When a neutral copper-site vacancy (VCu) in La2PdCuGe2 (P-6m2) (24-atom cell) is calculated with DFT (PBEsol), the density of states within about 0.4 eV of the Fermi energy is 0.685 states/eV per atom. We ran PBEsol+D3 on BaIn2O4 (Fd-3m) and found that its average electron effective mass is 0.28 mₑ. We ran r2SCAN+rVV10 on HfNiGe(010) surface (Pnma) (9.6 Å film) and found that its surface energy per unit area is 2.6 J m-2. When V5Al3 (I4/mmm) is calculated with DFT (r2SCAN), the E_form is -0.2 eV per atom. We ran DFT (r2SCAN) on Mg4SnSe2STe2 (Pm) and found that its harmonic mean of the directional hole effective masses is 0.633 mₑ, its median optical transition energy is 4.372 eV and its Mg4SnS3Te2–Mg4SnSe3Te2 mixing energy (R3m endmembers as reference) is 3.827 meV/atom. We ran hybrid DFT (HSE06) on LiCd2GaTe4 (I-42m) and found that its cell volume per atom is 33 Å3/atom. We ran r2SCAN+D4 on SrCu2O3 (Pmmn) and found that its density of states within about 0.4 eV of the Fermi energy is 0.297 states/eV per atom. When Sb2SnTe5 (P1) is calculated with r2SCAN+D3(BJ), the E_form is 0.0 eV per atom. We ran DFT (LDA) on ordered AgTe0.5S0.5(100) surface (Cmc2_1) (4.4 Å film) and found that its conduction band minimum below the vacuum level is 3.9 eV. We ran DFT (LDA) on Al2B2Sb3As (Cm) and found that its density of states within about 0.4 eV of the Fermi energy is 0.107 states/eV per atom. We ran DFT (r2SCAN) on RbCu2I3(001) surface (Pnma) (16.6 Å film) and found that its surface energy per unit area is 0.2 J m-2. We ran MACE-MPA-0+D3(BJ) (machine-learned potential) on KAg3ZrSe4 (P-43m) and found that its cell volume per atom is 29 Å3/atom.